## γ-manganese selenide (10$\bar{1}$0), 10.8 Å film
hybrid DFT (HSE06) results
remark: not the ground state
E$_{vac}$ − E$_{CBM}$: 3.44 eV

## BeCd$_2$ZnS$_4$ (11$\bar{2}$0) in R3m, 5.8 Å film
DFT-PBEsol results
calculated direct gap E$_g$,dir: 2.196 eV

## Cs$_2$PbSn$_2$Te$_4$ in C2/m
DFT-PBEsol results
directional harmonic mean hole mass ⟨1/m$_h$*⟩⁻¹: 0.458 m₀
modulus of rigidity (Hill average): 10.27 GPa
Young's modulus (Voigt–Reuss–Hill average): 26.24 GPa
Voigt-Reuss-Hill Poisson ratio ν$_{VRH}$: 0.278
polycrystalline longitudinal sound velocity: 2.389 km/s

## GdLa$_2$O$_3$ (10$\bar{1}$0) in P$\bar{3}$m1, 6.1 Å film
HSEsol results
work function: 3.14 eV

## SrZnGa in P63/mmc, (11-20) surface, 6.8 Å film
PET-OMat-S (machine-learned potential) results
E$_{surf}$: 0.78 J/m2

## Nb$_3$MoN$_4$ in P$\bar{6}$m2, neutral nitrogen vacancy (next to 3 Mo and 3 Nb), 32-atom cell
DFT-PBEsol results
mean density of states in a window of roughly ±0.4 eV centred on E$_F$: 0.366 states/eV per atom

## CdZnTe$_2$ in P$\bar{4}$m2, mercury on the zinc site, 1 in 8
r2SCAN+rVV10 results
calculated max. energy gap near E$_F$: 1.241 eV
calculated energy of the lowest unoccupied state relative to the highest occupied state: 1.241 eV

## Al5P3Sb2 in Imm2, (100) surface, 6.1 Å film
hybrid DFT (HSE06) results
calculated band gap: 0.71 eV

## tetradymite-type Bi$_2$Se$_2$Te, tantalum on the bismuth site, 1 in 14
rVV10 results
substitution energy E$_{sub}$: 0.76 eV

## BaB6 in Pm-3m, neutral Ba interstitial, 56-atom cell
hybrid DFT (HSE06) results
calculated energy of the lowest unoccupied state relative to the highest occupied state: 0.000 eV

## Hf$_3$FeRh$_2$ (1 1 0) in P4/mmm, 8.8 Å film
DFT-PBEsol results
remark: doubtful
mean density of states in a window of roughly ±0.2 eV centred on E$_F$: 0.579 states/eV per atom
maximum local spin moment: 0.000 Bohr magnetons

## AlB2-type TiB2 in P6/mmm, Lu substituting for Ti, 1 in 8
hybrid DFT (HSE06) results
mean density of states in a window of roughly ±0.4 eV centred on E$_F$: 0.100 states/eV per atom